Computed values

According to DFT-r2SCAN, indium tantalate (InTaO4) (C2/m) has an onset of strong absorption (10 per μm) of 5.015 eV, a reflectance at 589 nm of 11.76 %, a refractive index at 589 nm of 2.044, an extinction coefficient at 589 nm of 0.000 and a refractive index at 193 nm of 2.202. At the DFT-r2SCAN level, the (100) surface of Ti4MoIr3 (I4/mmm) (4.4 Å film) shows a density of states within about 0.2 eV of the Fermi level of 0.686 states/eV per atom. According to DFT-r2SCAN, Na4TcO5 (I4) has a density of states within about 0.4 eV of the Fermi level of 0.385 states/eV per atom. According to DFT-r2SCAN, Pd8AgTe2 (C2/m) has a density of states within about 0.4 eV of the Fermi level of 0.503 states/eV per atom. According to DFT-r2SCAN, Zr10Si7 (P-31m) has a density of states within about 0.4 eV of the Fermi level of 0.555 states/eV per atom. At the DFT (LDA) level, a (010) slab of Ba2SbSnP (P2_1/m) (9.2-Å-thick slab) (remark: doubtful: it includes the strain energy of another functional's geometry) shows a surface energy of 0.57 J/m². According to DFT-r2SCAN, the neutral Sb self-interstitial in GaAl3AsSb3 (Amm2) (supercell of 32 atoms) has a computed widest gap near the Fermi level of 0.359 eV and a computed gap between filled and empty levels of 0.000 eV. According to DFT-HSE06, the (100) surface of AgCd2GaSe4 (I-42m) (15.0 Å film) has a surface energy of 0.51 J/m². At the DFT-PBEsol level, a (010) slab of NbCo2B2 (Cmc2_1) (14.2-Å-thick slab) shows a work function of 4.53 eV. At the HSE12s level, a (110) slab of Ta5Mo4Ni (P4/mmm) (9.0-Å-thick slab) shows a computed band gap of 0.00 eV. According to PET-MAD-S 1.6 (machine-learned potential), AuCuSeS3 (P21/m) has a bulk modulus of 40 GPa. At the DFT-r2SCAN level, molybdenum trioxide (MoO3) (P4/nmm) shows a transverse speed of sound in a polycrystal of 4.239 km/s and an elastic Debye temperature of 577.3 K. Measurements on MoO3 (Pnma) find a Debye temperature of 340 K (calorimetric, specific heat).